r2SCAN meta-GGA run on MnInHfS3 [Cmcm] finished: RMS atomic displacement (Mn, a axis, 298 K) = 0.121 angstrom, Mn rms displacement from equilibrium along b, ⟨u_b²⟩^(1/2), at 298 K = 0.136 angstrom, rms displacement of Mn along c at 298 K = 0.086 angstrom, RMS atomic displacement (In, a axis, 298 K) = 0.185 angstrom, In rms displacement from equilibrium along b, ⟨u_b²⟩^(1/2), at 298 K = 0.140 angstrom, rms displacement of In along c at 298 K = 0.208 angstrom